Calculations on neutral interstitial barium in BaInTeO$_6$ (space group No. 149) (27-atom cell) with optPBE-vdW yield a D(E) averaged from about 0.4 eV below to about 0.4 eV above E$_F$ of 0.638 states/eV per atom.
With HSE, we obtain for a neutral vacancy on the aluminum sublattice (site 2 of 3) in Ba$_2$Ag$_3$ZnAl$_4$ (space group No. 115) (40-atom cell) (remark: doubtful: the average over energy may be far from the value at the Fermi level itself, and can even change the other way) a D(E) averaged from about 0.4 eV below to about 0.4 eV above E$_F$ of 0.503 states/eV per atom.
With r2SCAN+D3(BJ), we obtain for VPt$_3$S$_2$Se$_6$ (space group No. 6) a D(E) averaged from about 0.4 eV below to about 0.4 eV above E$_F$ of 0.338 states/eV per atom, a near-E$_F$ spin polarization of 43.45 % and a maximum atom-resolved spin moment of 1.641 μ_B.
With MVS, we obtain for a neutral vacancy on the plutonium sublattice in plutonium dihydride (space group No. 225) (24-atom cell) (remark: not the ground state) a D(E) averaged from about 0.4 eV below to about 0.4 eV above E$_F$ of 0.275 states/eV per atom, a near-E$_F$ spin polarization of 28.68 %, a net magnetic moment of the simulation cell (spin only) of 37.99 μ_B and a maximum atom-resolved spin moment of 5.242 μ_B.
Calculations on a neutral hydrogen interstitial defect in La$_3$FeGa$_3$Ge$_2$ (space group No. 157) (27-atom cell) with HSE yield a D(E) averaged from about 0.4 eV below to about 0.4 eV above E$_F$ of 0.286 states/eV per atom, a near-E$_F$ spin polarization of 19.53 %, a net magnetic moment of the simulation cell (spin only) of 6.474 μ_B and a maximum atom-resolved spin moment of 2.683 μ_B.
Calculations on lanthanum titanium trioxide (space group No. 2) with GGA-PBEsol (remark: doubtful: the average over energy may be far from the value at the Fermi level itself, and can even change the other way) yield a D(E) averaged from about 0.4 eV below to about 0.4 eV above E$_F$ of 0.308 states/eV per atom.
Calculations on a neutral vacancy on the tantalum sublattice in Ta$_2$Nb (space group No. 139) (27-atom cell) with GGA-PBEsol yield a D(E) averaged from about 0.4 eV below to about 0.4 eV above E$_F$ of 1.279 states/eV per atom.
Calculations on CoPt9Pd2 (space group P4/mmm) with r²SCAN (remark: not the ground state) yield a D(E) averaged from about 0.4 eV below to about 0.4 eV above E$_F$ of 1.209 states/eV per atom, a near-E$_F$ spin polarization of -9.82 % and a maximum atom-resolved spin moment of 2.330 μ_B.
With LAK, we obtain for Ta$_2$NbRu$_3$GeSi$_2$ (space group No. 38) a D(E) averaged from about 0.4 eV below to about 0.4 eV above E$_F$ of 0.553 states/eV per atom.
Calculations on a neutral vacancy on the carbon sublattice (site 7 of 7) in Ta$_4$Nb$_2$TiC$_7$ (space group No. 8) (42-atom cell) with r2SCAN+rVV10+SOC yield a D(E) averaged from about 0.4 eV below to about 0.4 eV above E$_F$ of 0.336 states/eV per atom.
With HSE06+D3(BJ), we obtain for yttrium replacing hafnium (next to 3 S and 3 Se) in Hf$_4$S$_4$SeTe$_3$ (space group No. 156) (1 in 12) a D(E) averaged from about 0.4 eV below to about 0.4 eV above E$_F$ of 0.119 states/eV per atom.
With r²SCAN, we obtain for iodine replacing selenium in Y$_8$SiSe$_3$S$_4$ (space group No. 166) (1 in 6) a D(E) averaged from about 0.4 eV below to about 0.4 eV above E$_F$ of 0.360 states/eV per atom.
With HISS, we obtain for Sr$_2$PdNi$_3$As$_4$ (space group No. 115) a D(E) averaged from about 0.4 eV below to about 0.4 eV above E$_F$ of 0.412 states/eV per atom.
With GFN1-xTB (tight binding), we obtain for sulfur replacing selenium in Nb$_5$Se$_4$ (space group No. 87) (1 in 12) a D(E) averaged from about 0.4 eV below to about 0.4 eV above E$_F$ of 1.418 states/eV per atom.
Calculations on a neutral vacancy on the zinc sublattice in AuCu$_5$Zn$_2$ (space group No. 55) (32-atom cell) with GGA-PBEsol yield a D(E) averaged from about 0.4 eV below to about 0.4 eV above E$_F$ of 0.300 states/eV per atom.
With vdW-DF2, we obtain for phosphorus replacing arsenic in Cu$_3$AsS$_2$Se$_2$ (space group No. 5) (1 in 4) a D(E) averaged from about 0.4 eV below to about 0.4 eV above E$_F$ of 0.534 states/eV per atom.
With GGA-PBEsol, we obtain for neutral interstitial antimony in Au$_3$Sb$_2$ (space group No. 14) (30-atom cell) (remark: doubtful: the cell, or its vacuum, may be too small for this result) a D(E) averaged from about 0.4 eV below to about 0.4 eV above E$_F$ of 0.415 states/eV per atom.
Calculations on molybdenum replacing titanium in NiAs-type titanium monoselenide (space group No. 194) (1 in 18) with r2SCAN+rVV10 yield a D(E) averaged from about 0.4 eV below to about 0.4 eV above E$_F$ of 0.660 states/eV per atom.
Calculations on a neutral Nb-on-Ta antisite in TaNb2Mn3 (space group P4/mmm) (24-atom cell) with HSE yield a D(E) averaged from about 0.4 eV below to about 0.4 eV above E$_F$ of 0.230 states/eV per atom.
With SOGGA, we obtain for a neutral vacancy on the aluminum sublattice (site 2 of 3) in Fe$_4$CoAl$_5$ (space group No. 123) (40-atom cell) (remark: doubtful) a D(E) averaged from about 0.4 eV below to about 0.4 eV above E$_F$ of 0.957 states/eV per atom, a near-E$_F$ spin polarization of -8.73 %, a net magnetic moment of the simulation cell (spin only) of 6.33 μ_B and a maximum atom-resolved spin moment of 1.792 μ_B.
With GGA-PBEsol, we obtain for Pt substituting for Sn in D019 Ti3Sn (space group P63/mmc) (8.33% Pt) (remark: doubtful: the average over energy may be far from the value at the Fermi level itself, and can even change the other way) a D(E) averaged from about 0.4 eV below to about 0.4 eV above E$_F$ of 1.208 states/eV per atom.
Calculations on lutetium replacing titanium in 1T-titanium diselenide (space group No. 164) (5.56% Lu) with rVV10 yield a D(E) averaged from about 0.4 eV below to about 0.4 eV above E$_F$ of 0.336 states/eV per atom.
With rev-vdW-DF2, we obtain for SrY$_4$Se$_5$ (space group No. 166) a D(E) averaged from about 0.4 eV below to about 0.4 eV above E$_F$ of 0.402 states/eV per atom.
With BEEF-vdW, we obtain for antimony replacing rhodium in B2 RhIn (1 in 16) a D(E) averaged from about 0.4 eV below to about 0.4 eV above E$_F$ of 0.515 states/eV per atom.
With HISS, we obtain for a neutral vacancy on the germanium sublattice (site 2 of 9) in Ge$_9$Si$_2$C (space group No. 156) (48-atom cell) a D(E) averaged from about 0.4 eV below to about 0.4 eV above E$_F$ of 0.112 states/eV per atom.
Calculations on Ag$_{17}$PdZn$_2$Al$_4$ (space group No. 107) with r²SCAN yield a D(E) averaged from about 0.4 eV below to about 0.4 eV above E$_F$ of 0.297 states/eV per atom.
Calculations on a neutral nitrogen interstitial defect in CsTe$_2$O$_6$ (space group No. 227) (36-atom cell) with r2SCAN+SOC yield a D(E) averaged from about 0.4 eV below to about 0.4 eV above E$_F$ of 0.073 states/eV per atom.
With GGA-PBEsol, we obtain for vanadium replacing titanium in Ti$_6$Rh$_7$Al$_{16}$ (space group No. 225) (1 in 6) a D(E) averaged from about 0.4 eV below to about 0.4 eV above E$_F$ of 0.485 states/eV per atom.
With r²SCAN, we obtain for titanium replacing hafnium in Hf$_4$AlP (space group No. 124) (1 in 16) a D(E) averaged from about 0.4 eV below to about 0.4 eV above E$_F$ of 0.565 states/eV per atom.
Calculations on In substituting for Si (next to 9 Si, 4 Ti and 1 W) in Ti3WSi8 (space group C222) (1 in 16) with r2SCAN+D3(BJ)-ATM yield a D(E) averaged from about 0.4 eV below to about 0.4 eV above E$_F$ of 0.305 states/eV per atom.
Calculations on Se substituting for O in Sc6Al2O (space group Fm-3m) (1 in 4) with GGA-PBEsol yield a D(E) averaged from about 0.4 eV below to about 0.4 eV above E$_F$ of 0.975 states/eV per atom.
With BEEF-vdW, we obtain for a neutral B interstitial in W3MoRu12 (space group Pmm2) (32-atom cell) a D(E) averaged from about 0.4 eV below to about 0.4 eV above E$_F$ of 0.898 states/eV per atom.